{"formula": "Pt3V2", "sg": "I4/mmm, No. 139", "xc": "PBEsol", "near-Fermi-level density of states (DOS, window half-width ≈ 0.4 eV) [states/eV per atom]": 0.807}